| formula | space group | case | theory | remark | result |
|---|---|---|---|---|---|
| MoBr4 adsorbed on Mo(321) | - | - | RPBE//rev-vdW-DF2 | the same calculation in rev-vdW-DF2 missed its lab check on binding energies | Gibbs adsorption energy within the harmonic approximation at 200 °C and 10 Pa -2.92 eV; Gibbs adsorption energy within the harmonic approximation at 300 °C and 10 Pa -2.64 eV; Gibbs adsorption energy within the harmonic approximation at 400 °C and 10 Pa -2.35 eV |
| monoclinic HfO2 | P21/c | Na on Hf's site, charge -2, spin 1/2, about C1 symmetry, nucleus: Hf with 7 O at 2.04 to 2.26 Å, 4.01 Å from the atom with the most spin | PBEsol on HSE06 geometries | this charge is never the stable one | N↑ − N↓ in the atom's Voronoi cell 0.008 electrons |
| gaseous InMe2(SiH3) | - | name: dimethyl(silyl)indium | ωB97M-V without VV10//ωB97X-D3(BJ) | - | dipole moment 0.94 D |
| zinc interstitial in amorphous Ta2N | - | initial guess: largest voids, structure relaxed, mean across sites | PBEsol on r²SCAN geometries | the same calculation in r2SCAN missed its lab check; a learned potential made the glass; the glass settled further at some sites; other atoms move most in some hops; single hops understate the barrier to diffusion | minimum single-hop barrier 2.18 eV; solution energy at the saddle point of the lowest-barrier hop, relative to bulk Zn 2.09 eV |
| gaseous ZnMe2(OMe2) | - | - | PBE0-D3(BJ) | - | central-atom-to-ligand Zn-C distance 1.941 Å; central-atom-to-ligand Zn-O distance 2.436 Å; intrinsic atomic orbital (IAO) charge of the central Zn atom 1.21 e; q(Zn) of the central atom from Bader analysis 0.88 e |
| bare Rh(111) | - | Al atom (bonded to C and Cl, and to 3 Rh of the surface) of intact adsorbed AlMe2Cl, coverage 1.01 per nm² | r²SCAN+rVV10 | partly dissociated, with a bond stretched by over 18%; at best metastable, as a reacted form is lower | bond length d(Al-C) 1.95 Å; bond length d(Al-Cl) 2.28 Å; shortest Al–Rh bond length to the surface 2.46 Å; longest Al–Rh bond length to the surface 2.81 Å; height h above the top non-H atom of the adsorbate-free slab 2.1 Å |
| Mn:HfO2 in the antipolar Pbca phase, 9.38 cation% Mn, with compensating V_O on 4.69% of O sites | - | zero external stress, random alloy modelled by one Hf29Mn3O61 SQS | r²SCAN+rVV10 | - | ECN(Mn) 5.4; mean Mn bond length 2.160 Å; ECN(Hf) 6.6; mean Hf bond length 2.125 Å; ECN(O) 3.5; mean O bond length 2.128 Å |
| 3R-stacked bilayer WS2 (AbA BcB) | - | ε_biaxial = +1%, registry given bottom first, anions in caps | HSE06 on r²SCAN+rVV10 geometries | not checked against measurements | energy spacing between the highest and second-highest valence bands at K 56 meV; average electrostatic potential at the top-layer atoms relative to the bottom-layer atoms -50.3 mV |
| hydrogen-covered germanium (110) surface | - | reaction H* + H* → H2(g) (recombinative desorption) at two bonded surface atoms (Ge-H and Sn-H), surface supercell of 1.36 nm² | HSE06-D3(BJ)//r²SCAN+rVV10 with a CCSD(T) cluster correction | r2SCAN+rVV10 missed its lab check on barriers; a higher saddle may lie on the way; the surface rearranged as it relaxed | activation energy E_a 2.13 eV; E_b,rev referenced to the adsorbed products 1.18 eV |
| wurtzite GaN | P6_3mc | N self-interstitial paired with a B-on-Ga substitution, charge 0, spin 1/2, about Cs symmetry, nucleus: Ga with 4 N at 1.94 to 1.97 Å, 4.28 Å from the atom with the most spin, mean of 2 alike | PBEsol on HSE06 geometries | the isotropic part lacks core polarization | A_iso(⁶⁹Ga) 20.7 MHz; axial hyperfine coupling constant b of ⁶⁹Ga (with A∥ = a + 2b) 1.99 MHz |
| NbSi2(10-12) slab with one In atom substituted at the Nb site 3.3 Å below its Si-terminated surface | - | - | r²SCAN+rVV10 on rescaled rev-vdW-DF2 geometries | the same calculation in rev-vdW-DF2 missed its lab check on pure metals | energy change on replacing one niobium atom with indium drawn from gaseous InH3 less 3/2 H2, the removed atom going to solid niobium 1.98 eV; segregation energy relative to the equivalent site 4.1 Å below the surface (negative if this site is favored) -0.39 eV |
| the aqueous cleavage of the Si-O bond of Si(OH)F2-OSi(OH)3 (a cluster model of SiO2) by water | - | 3 further explicit waters, in pure water, associative path | PBE0-D3(BJ)/SMD//B3LYP-D4 | this method missed its lab check | overall free-energy barrier ΔG‡ (25 °C, largest climb from the reactants or any earlier minimum) 50.1 kJ mol⁻¹; log10(k_Eyring/s⁻¹) per bond at 25 °C in pure water 4.0 |
| metal-ferroelectric-metal stack of (001)-oriented P4mm KNbO3 and Pt(001) electrodes at zero bias | - | 17 cation planes thick, ending in NbO2, fcc Pt strained to fit the film, abrupt single-domain model | spin-polarized r²SCAN+rVV10 on geometries relaxed without spin | the same calculation in r2SCAN+rVV10 missed its lab check; sensitive to the k-mesh; carriers spilled into the film in r2SCAN+rVV10, so barriers and fields reflect a pinned band edge, not the interface; includes any change in the interface's bonding | ΔΦ_B for electrons (P away from electrode − P toward electrode) 0.54 eV |
| diamond cubic Si | - | Hf at an interstitial site, charge +2, spin 1, about C3v symmetry, nucleus: Si with 4 Si at 2.33 to 2.36 Å, 4.85 Å from the atom with the most spin, mean of 3 alike | r²SCAN on HSE06 geometries | the ground state is unsure; the isotropic part lacks core polarization | Fermi-contact hyperfine coupling a for silicon-29 -10.4 MHz; anisotropic ²⁹Si hyperfine constant b (A∥ = a + 2b) -0.58 MHz |
| aqueous oxidation of the Si-Si bond of SiH(SiH3)2-SiH3 (a cluster model of silicon) by peracetic acid with HF | - | 3 extra explicit H2O, preassociated etchant at 1 mol/L, concerted oxidation | PBE0-D3(BJ)/SMD//B3LYP-D4 | this method missed its lab check | Gibbs energy change ΔG for forming the prereaction complex from the separated reactants at 25 °C 24.5 kJ mol⁻¹; Gibbs energy of the transition state relative to the separated reactants (2 Si-O bonds form, Si-Si breaks, O-O breaks and 2 H transfers, 25 °C) 108.1 kJ/mol; G_rel of the product complex (25 °C, reference: infinitely separated reactants) -434.7 kJ mol⁻¹ |
| 3C-SiC (F-43m) containing 1.8×10²¹ cm⁻³ of substitutional B_C (3.7% of the C sublattice) | - | periodically repeated neutral dopants, lattice constants fixed at the undoped r2SCAN values, no SOC | LAK on r²SCAN geometries | not checked against measurements; its carriers are neither clearly free nor bound | doping-induced conduction band edge shift (aligned at the host cores) 0.077 eV; band-unfolding weight of the CBM state 99 %; B share of the CB edge 1.3 %; conduction band edge spin splitting (minority minus majority) 0.000 eV |
| beta-Si3N4 | P6_3/m | O at an interstitial site paired with a C-on-N substitution, charge 0, Cs symmetry, atom: the defect's C, with 1 O and 3 Si as neighbours | r2SCAN | - | largest eigenvalue of the on-site force-constant matrix (all other atoms held fixed) 34.1 eV/Å²; on-site IFC (intermediate axis, other atoms fixed) 27.4 eV/Å²; on-site force constant along the softest direction (all other atoms fixed) 21.1 eV/Å² |
| amorphous In-Zn-O with In:Zn = 1:1 | - | In atom (bonded to 4 O; to 5 O without the defect; 2.31 Å from the defect) at an O vacancy (charge +2; the missing O was bonded to 4 In; nearest metals In at 2.1 Å, In at 2.3 Å, In at 2.3 Å, In at 2.6 Å and Zn at 3.0 Å) | r2SCAN | such values missed their lab check, which had only other elements; a learned potential made the glass; the sign means little, as η is near 1 | quadrupole coupling constant C_Q of ¹¹⁵In 96 MHz; electric field gradient asymmetry parameter 0.91 |
| intact O2 molecule in the interstitial space of amorphous In–Ga–Zn oxide (In/Ga/Zn = 2/3/1) | - | site beside a cavity, triplet O2 when q = 0, no metal–O bond at either end, n-type limit with E_F at the CBM, vs. O2 gas | HSE06 (relaxed in HSE06) | a learned potential made the glass; not checked against measurements, and a related check on crystals missed; without dispersion; one site in one model | energy required to form the defect in charge state 0 1.17 eV; energy required to form the defect in charge state -2 -0.20 eV |
| interstitial H in a stack of amorphous SiO2 between TiN(001) electrodes with 1.7 more O per nm² | - | 8.0 Å from the electrode's outer plane at interface 1, in the amorphous SiO2, 8.6×10¹³ per cm² | LAK | one site in one model | charge state at the electrode Fermi level -1 e; ΔN_Bader of the electrode due to the defect (positive for electrons gained) -0.49; net Bader charge of the H atom -0.73 e |
| the gas-phase ion-pair formation e⁻ + norbornadiene → C7H7⁺ (SMILES C1=CC2C=C[C]1C2) + H⁻ + e⁻ | - | parent molecule: bicyclo[2.2.1]hepta-2,5-diene | ωB97M-V//ωB97X-D3(BJ) | not checked against measurements | thermochemical reaction threshold ΔE(0 K) 11.07 eV |
| Hf(NMe2)4 adsorbed on fluorinated bixbyite In2O3(111), with 3.4 bridging F per nm² | - | molecularly adsorbed at 0.56 per nm² | HSE06-D3//r²SCAN+rVV10 | not checked against measurements; a bond of the surface opens | binding energy to the surface (negative if bound) -3.08 eV |
| (Sc, F) co-substituted perovskite SrTiO3 (1 Sc on Ti sites and 1 F on O sites per 8 formula units) | - | zero-stress geometry with Cm symmetry, lowest-energy atomic arrangement found, axes chosen so that a_pc ≤ b_pc ≤ c_pc | PBEsol on r²SCAN+rVV10 geometries | this method missed its lab check | ion-clamped dielectric constant in the a direction 5.85; clamped-ion permittivity along the b axis 5.85; high-frequency relative permittivity parallel to the c axis 5.50 |
| a free-standing (001) film of 6 cation layers cut from polar orthorhombic (Pca21) ZrO2 | - | polar axis c, at +3% biaxial strain, bare, faces named by its polarization as cut | LDA on r²SCAN+rVV10 geometries | not checked against measurements; the film left that phase as it relaxed, and what it became depends on the search | slab excess energy over the equally strained bulk, divided by the combined area of both faces 1.314 J m-2; total energy referenced to the zero-strain bulk monoclinic phase (space group P21/c) 554.6 meV per cation; vacuum level difference between the polar faces (positive minus negative) -0.01 eV |
| low quartz (SiO2) | - | Cu at an interstitial site, charge +2, spin 1/2, about C1 symmetry, nucleus: O with 2 Si at 1.65 to 1.67 Å and 1 Cu at 2.23 Å, 2.23 Å from the atom with the most spin | HSE06 | - | ¹⁷O A_iso -22.7 MHz; anisotropic ¹⁷O hyperfine coupling constant b (A∥ = a + 2b) -7.34 MHz; N↑ − N↓ in the atom's Voronoi cell 0.036 electrons; s-projected spin magnetization within the atom's PAW sphere 0.003 electrons; p contribution to the site's PAW-sphere spin magnetisation 0.033 electrons |
| bare CoSi2(111), ending in a Si-Co-Si trilayer | - | Cl atom (bonded to In) of intact adsorbed InCl3, coverage 0.91 per nm² | PBEsol ΔSCF on r²SCAN+rVV10 geometries | not checked against measurements; at best metastable, as a reacted form is lower; a charge-transfer final state, so the main line may lie higher | Cl 2p3/2 core-level shift (CLS) from Cl bound to In in gas-phase InCl3 after conversion to the vacuum scale by adding the adsorbate-free surface's work function -2.49 eV |
| gaseous Ti(CH2SiMe3)Cl3 | - | name: trichloro(trimethylsilylmethyl)titanium | binary-encounter-Bethe (BEB) theory on Hartree-Fock orbitals with an ωB97M-V threshold | not checked against measurements; Hartree-Fock's electronic state may differ from DFT's | σ_max (total electron-impact ionization) 25.7 Å²; electron kinetic energy at the ionisation cross-section peak (E_peak) 73 eV |
| low-density amorphous structure of InGaZnO4 at 4.75 grams per cubic centimetre | - | O atom (bonded to 1 In and 2 Ga at 1.85 to 2.24 Å), quenched, defect-free, sample ID 2 | LAK on r²SCAN geometries | such values missed their lab check; a learned potential made the glass | oxygen-17 quadrupolar coupling C_Q -4.63 MHz |
| regular Si-Si bond near the SiO2/Si(001) interface (model 3) | - | 1.6 Å into the Si from interface 1, total charge 0, reaction: Si-Si + H2O → Si-OH + H-Si | r2SCAN | one path at one site in one model; may include a change elsewhere in the stack; only H's modes are counted; not checked against measurements | ZPE correction to E_a,fwd with ordinary hydrogen (protium) -0.162 eV; change in forward barrier height due to zero-point energy, deuterated -0.114 eV; zero-point contribution to the barrier of the back reaction with hydrogen -0.054 eV; ΔE_ZPE,rev (D) -0.039 eV; ΔE_ZPE (reaction, H) -0.107 eV; ΔZPE of reaction for D -0.076 eV |
| reaction ZrF2Cl2(g) → ZrF2Cl(g) + Cl(g) | - | - | r²SCAN-D4//ωB97X-D3(BJ) | not checked against measurements | BDE at 0 K 5.05 eV |
| the gas-phase dissociative electron attachment e⁻ + IF6 → IF5⁻ + F | - | - | ωB97M-V//ωB97X-D3(BJ) | not checked against measurements | thermochemical reaction threshold ΔE(0 K) -1.48 eV |
| Br⁻ production by DEA to gas-phase InBrI with InI as the neutral fragment | - | - | r²SCAN-D4//ωB97X-D3(BJ) | not checked against measurements | thermochemical reaction threshold ΔE(0 K) -1.56 eV |